Calculated properties

cubic Ge3KNa3Pb (P-43n), temperature: 300 by Boltzmann equation in PET-MAD, on a structure that the potential relaxed and DFT didn't → mean width of the phonons, as a share of their frequency, at 300 K by the Boltzmann equation in a learned potential 10.64 %
monoclinic Cu4KO4Tl3 (Cm), temperature: 300 by Boltzmann equation in PET-MAD, on a structure that the potential relaxed and DFT didn't → mean width of the phonons, as a share of their frequency, at 300 K by the Boltzmann equation in a learned potential 8.79 %